First-principles data

α-cristobalite SiO2(101) with 4.9 single silanols per nm², band of the symmetric C-H stretch of CH3 bonded to In (2 modes per cell) at the reacting site after the step Hf-O-H* + InMe3 → Hf-O-InMe2* + CH4 (earlier: HfCl4 binds at O-H and loses Cl as HCl, then H2O replaces the grafted group's Cl with OH, releasing HCl (three times)), 1.6 nm² cell
functional: GGA-PBEsol
remark: such values missed their lab check in r2SCAN+rVV10; noisy force constants; the product may have lower forms
mean harmonic wavenumber weighted by IR intensity: 2970 cm⁻¹

reaction Ti(N(CH3)2)3(Cp)* → Ti(N(CH3)2)3* + (Cp)* on N/Ti-terminated TiN(100)
functional: RPBE//rev-vdW-DF2
remark: the saddle is mainly another motion than the bond's breaking; the reactant is unbound in this method, so this means little
energy barrier for the surface reaction from the adsorbed initial state: 0.46 eV

h-BN-like ZnS with 41.7% Mg substitution on the cation sublattice, layers constrained to be planar, cell and ions relaxed to zero stress, single Zn$_{28}$Mg$_{20}$S$_{48}$ SQS cell
functional: GGA-PBEsol
remark: not checked against measurements
a lattice parameter: 4.091 Å
lattice parameter c: 5.469 Å

reaction AlH3(N(CH3)3)* → AlH2(N(CH3)3)* + H* on Al-terminated RuAl(100) precovered with 13.0 F per nm², surface cell area 1.07 nm²
functional: r2SCAN+rVV10//rev-vdW-DF2
remark: the same calculation in rev-vdW-DF2 missed its lab check on clean surfaces' barriers; the surface itself rearranges; the layer rearranges into a higher form than its reference, and a lower one may exist; no saddle, as the path falls straight to the products; the top lies below the separated reactants or products
highest energy on the proposed pathway, relative to the vapor-phase reactant: -2.70 eV